Crystal, Space group, System, Method, Remark, Result
ilmenite-type MgGeO3, R-3, "Ru substituting for Ge, 25% Ru", DFT (LDA), -, cell spin magnetic moment 2 μB; largest on-site spin moment 1.077 μB
Hg5 Se1 Te4, Cm, "Cd-for-Hg substitution (site 5 of 5), 1 in every 15 substituted", AM05, doubtful: it includes the strain energy of another functional's geometry, ΔE_sub -0.43 eV
Zr4IrGa, I422, "(100) surface, 6.6 Å film", r2SCAN+SOC, -, surface energy σ 2.00 J/m2
S5 Se1 Sr6, C2/m, "(010)-oriented surface, 6.4 Å thick film", r2SCAN+rVV10, -, surface energy σ 1.11 J/m2
CsCl-type ScZn, -, "Al-for-Zn substitution, 1 in every 16 substituted", HISS, -, density of states within about 0.4 eV of the Fermi energy 0.491 states/eV per atom
Hg1 Te4 Zn3, P1, "Se-for-Te substitution (site 4 of 4), 1 in every 16 substituted", PBEsol0, -, computed max. energy gap near EF 2.028 eV; computed energy gap between occupied and unoccupied states 2.028 eV
Pt2 Se4 Te2 V1, C2/m, "I-for-Te substitution, 1 in every 6 substituted", HSE06+D3(BJ), -, density of states within about 0.4 eV of the Fermi energy 0.195 states/eV per atom; spin polarisation near the Fermi level 10.75 %; cell spin magnetic moment 5.708 μB; largest on-site spin moment 1.930 μB
VNbCSn, P-3m1, "Zr substituting for V, 1 in 8", HSE12s, -, density of states within about 0.4 eV of the Fermi energy 0.419 states/eV per atom